We ran DFT-PBEsol on Fr5AuBr4 (100) (space group I4/mmm, #139) (5.2 Å slab) and found that its electron affinity is 1.59 eV.

We ran DFT-HSE06 on the (11-20) surface of CdZn3Se3Te (space group P3m1) (4.1 Å film) and found that its electron affinity is 3.01 eV.

We ran DFT-r2SCAN on a sheet of CuGeO3 and found that its electron affinity is 5.66 eV.

We ran r²SCAN+rVV10 on CdGeTeO6 (11-20) (space group P312, #149) (5.1 Å slab) and found that its electron affinity is 6.12 eV.

We ran N12-SX on a Vac(Cu) (q = 0) center in a sheet of Cu2CrS4 (supercell of 28 atoms) (remark: doubtful) and found that its electron affinity is 5.26 eV.

We ran rMS-RPBEl on Sr5SSe4 (100) (space group I4/mmm, #139) (8.7 Å slab) and found that its electron affinity is 1.60 eV.

When the (10-10) surface of InSbSe2 (space group R-3m) (7.2 Å film) is calculated with DFT-PBEsol, the electron affinity is 4.20 eV.

We ran r²SCAN+rVV10 on CdO (0001) (space group P6_3/mmc, #194) (4.7 Å slab) and found that its electron affinity is 4.63 eV.

When InAlSe2 (11-20) (space group R3m, #160) (9.3 Å slab) is calculated with r²SCAN-L, the electron affinity is 4.07 eV.

We ran DFT-r2SCAN on the (11-20) surface of InZnVF6 (space group P312) (10.7 Å film) and found that its electron affinity is 4.52 eV.

We ran r²SCAN+D3(BJ)-ATM on VOF (001) (space group P4_12_12, #92) (9.1 Å slab) and found that its electron affinity is 3.66 eV.

We ran HSEsol on PbS (11-20) (space group P6_3/mmc, #194) (8.1 Å slab) and found that its electron affinity is 3.47 eV. In experiments on PbS (Fm-3m), the electron affinity is 4.6 eV (300 K).

We ran DFT-r2SCAN on the (110) surface of Cs2Zn2STe2 (space group C2/m) (8.2 Å film) and found that its electron affinity is 1.31 eV.

We ran TASK on a 2D sheet of Bi2SSeI2 (space group Pm, #6) (thickness 1 layer) (remark: doubtful) and found that its electron affinity is 3.83 eV.

We ran DFT (LDA) on a (110) film of CsSnS3 (about 7 Å thick, with Te for the outermost S) and found that its electron affinity is 3.65 eV.

We ran DFT-HSE06 on RbNaSe (100) (space group P4/nmm, #129) (4.8 Å slab) and found that its electron affinity is 1.05 eV.

When a (010) surface slab of Tl2Se5 (≈12 Å thick, Se → S substitution at the outermost Se sites) is calculated with DFT-HSE06, the electron affinity is 4.34 eV.

When a sheet of SnPt3S8 (space group P2/m) (2 layers) is calculated with HSE06+D3, the electron affinity is 4.52 eV.

We ran HISS on rhombohedral NdOF (0001) (6.5 Å slab) and found that its electron affinity is 1.20 eV.

We ran DFT-r2SCAN on Cd2ZnSeTe2 (100) (space group Cmc2_1, #36) (6.6 Å slab) and found that its electron affinity is 3.66 eV.

When the (001) surface of ZnWO4 (space group P21/c) (7.7 Å film) is calculated with vdW-DF3-opt1, the electron affinity is 5.14 eV.

When a 2D sheet of Pb3CdSSe3 (space group Imm2, #44) (thickness 1 layer) is calculated with DFT-HSE06 (remark: doubtful), the electron affinity is 3.14 eV.

We ran DFT-PBEsol on HfSbTe (100) (space group Immm, #71) (3.8 Å slab) and found that its electron affinity is 4.07 eV.

When KLi2SbSe4 (100) (space group I-42m, #121) (3.5 Å slab) is calculated with mBEEF, the electron affinity is 3.88 eV.